Calculated properties

cubic Sr4Te3S (space group Pm-3m, #221), under uniaxial strain of +2% in the [001] direction
functional: LDA
volume: 33 Å³/atom

monoclinic C2H4N2Se2 (space group P21/c, #14), at a pressure of 1 GPa
functional: HSE06+D3
lattice constant a: 3.969 Å
lattice constant b: 7.945 Å
lattice constant c: 8.361 Å
density: 2.790 g/cm³
mean distance to the nearest neighbour: 1.206 Å
shortest distance from H to its first shell of neighbours: 1.030 Å

orthorhombic TaV3Au8 intermetallic (space group Immm, #71)
functional: HISS
net moment: 0.6 μB/atom

monoclinic InAl3STe5 (space group Cm, #8)
functional: r²SCAN
mean electron mass: 0.32 m_e

tetragonal CaLiSeF (space group P4/nmm, #129), using the SrLiSeF cell parameters
functional: DD-PBE0
calculated smallest direct gap: 4.440 eV

triclinic indium gallium silicide (In8GaSi) (space group P1, #1)
functional: PBEsol
density of states within about 0.2 eV of the Fermi level: 0.434 states/eV per atom

Cs2NaInCl6 (space group Fm-3m)
functional: r2SCANh
volume: 29 Å³/atom

monoclinic La6GeTe3S2 (space group C2/m, #12), under uniaxial strain of +1.2% in the [010] direction
functional: PET-OMat-S (machine-learned potential)
energy relative to the unstrained cell: 0.732 meV/atom
uniaxial stress, positive in tension: 0.652 GPa